Simulation summary

r2SCAN+U+rVV10 gives CsMoH2Br8 (P-1) a μ_0M_s of 0.034 T.
DFT-r2SCAN predicts that O10 Sn3 Sr4(100) (I4/mmm, tetragonal) (O10 Sn3 Sr4-terminated, with O10 Sn3 Sr4 beneath) has a theoretical surface gap of 1.50 eV.
r2SCAN with HSE06 band edges predicts that a platinum antisite on the barium site (Pt_{Ba}) in Ba4 O10 Pt1 Ti2 (Cmce, orthorhombic) (8f position, fractional coordinates 0, 0.23, 0.1, synthesis conditions most favouring the defect) has a defect formation energy at the valence band maximum (q = +2) of 1.15 eV, a defect formation energy at the valence band maximum (q = +1) of 1.62 eV, a defect formation energy at the valence band maximum (q = 0) of 2.72 eV, a defect formation energy at the valence band maximum (q = -1) of 5.21 eV and a defect formation energy at the valence band maximum (q = -2) of 7.10 eV.
r2SCAN+rVV10 predicts that the Sn–W antisite pair in O5 Sn2 W1 (P21/c, monoclinic) (charge: 0) has a formation energy of a close antisite pair of 1.95 eV.
DFT-r2SCAN gives the (110) surface of Fe3Ir (P4/mmm) (ending in 2 Fe over FeIr) a work function φ of 3.60 eV.
DFT-r2SCAN predicts that a calcium divacancy (V_{Ca}–V_{Ca}) in fluorite CaF2 (remark: the host may rearrange around v_Ca–v_Ca(-1); the host may rearrange around v_Ca(0)) has an Eb ((V_{Ca}-V_{Ca})⁻ formed from V_{Ca}⁻ + V_{Ca}⁰, energy released on pairing) of 1.16 eV.
DFT-r2SCAN predicts that hexagonal Laves phase TaCr2(10-10) (terminated by a half layer of Cr, with 2 Cr and Ta2Cr beneath) has an E_surf of 3.49 J/m^2.
r2SCAN+rVV10 with HSE06 band edges predicts that a barium dopant on a gold site (Ba_{Au}) in Au3 Bi4 Sm3 (I-43d, cubic) (under the most favorable growth conditions for the defect) has an energy of defect formation with the Fermi level at the gap centre of 5.46 eV.
r2SCAN with HSE06 band edges gives O vacancy in Sr3WO6 (R-3) (site 18f at 0.03 0.18 0.41) (remark: further charges may be stable) a zero-phonon line (ZPL) for hole capture at q = +1 of 3.35 eV, a reorganization energy for hole capture by the q = +1 defect of 1.14 eV, a mean phonon energy ħω for hole capture at q = +1 of 52 meV, a lower bound on the HR factor for hole capture at charge +1 of 21.9, a classical barrier ΔEb for non-radiative hole capture in the +1 charge state of 1.07 eV and a PL band maximum ħω_max for radiative capture of a VBM hole in charge state +1 of 2.21 eV.
DFT-r2SCAN predicts that L12 Mg3In(110) (terminated by a half layer of MgIn, with 2 Mg beneath) has an E_surf of 0.71 J/m^2.
r2SCAN with HSE06 band edges gives a strontium dopant on a silver site (Sr_{Ag}) in Ag1 Au1 In2 O4 (P-6m2, hexagonal) (host decomposition products as atomic reservoirs) (remark: further charges may be stable) a defect formation energy at the valence band maximum (q = +1) of 3.12 eV.
DFT-r2SCAN predicts that the (10-10) surface of Ta3AlC2 (P63/mmc) (ending in C (out of TaC) over Ta (out of TaC) and TaAl) has an E_surf of 3.03 J/m^2.